Simulation summary

Calculations on an antiparallel HfS$_2$ homobilayer with an interlayer registry midway between AbC AcB and AbC BaC (under a vertical pressure of 4 GPa, sites lettered from the bottom, anions in capitals) with r²SCAN+rVV10 (remark: not checked against measurements) yield an energy (enthalpy) with respect to AbC AcB stacking of 33.40 meV per unit cell and a vertical separation between the closest atomic planes of neighboring layers of 2.798 Å.
With rev-vdW-DF2, we obtain for an antiparallel PtS$_2$ homobilayer with an interlayer registry midway between AbC AcB and AbC BaC (under a vertical pressure of 1 GPa, sites lettered from the bottom, anions in capitals) (remark: not checked against measurements; sensitive to the choice of valence shells) an energy (enthalpy) with respect to AbC AcB stacking of 34.49 meV per unit cell and a vertical separation between the closest atomic planes of neighboring layers of 2.799 Å.
With optB86b-vdW, we obtain for an antiparallel SnSe$_2$ homobilayer with an interlayer registry midway between AbC AcB and AbC BaC (under a vertical pressure of 1 GPa, sites lettered from the bottom, anions in capitals) (remark: not checked against measurements; sensitive to the choice of valence shells) an energy (enthalpy) with respect to AbC AcB stacking of 37.82 meV per unit cell and a vertical separation between the closest atomic planes of neighboring layers of 2.887 Å.
With r²SCAN+rVV10, we obtain for an antiparallel bilayer of HfSe2 with its upper layer shifted 5/12 of the cell's long diagonal from AbC CbA stacking (under a vertical pressure of 1 GPa, sites lettered from the bottom, anions in capitals, AbC AcB is at 1/3) (remark: not checked against measurements) an energy (enthalpy) with respect to AbC AcB stacking of 10.77 meV per unit cell, a vertical separation between the closest atomic planes of neighboring layers of 3.102 Å and a Δφ (electrostatic potential in vacuum, above minus below) of 48.7 mV.
With HSE06-D3(BJ) on r²SCAN+rVV10 geometries, we obtain for bilayer ZrSe$_2$ in the antiparallel AbC CbA configuration (under a vertical pressure of 2 GPa, sites lettered from the bottom, anions in capitals) (remark: not checked against measurements; sensitive to the layer spacing, which this method didn't relax) an energy (enthalpy) with respect to AbC AcB stacking of 190.40 meV per unit cell.
Calculations on bilayer SnS$_2$ in the antiparallel AbC CbA configuration (under a vertical pressure of 8 GPa, sites lettered from the bottom, anions in capitals) with r²SCAN+rVV10 (remark: not checked against measurements) yield an energy (enthalpy) with respect to AbC AcB stacking of 471.70 meV per unit cell and a vertical separation between the closest atomic planes of neighboring layers of 3.124 Å.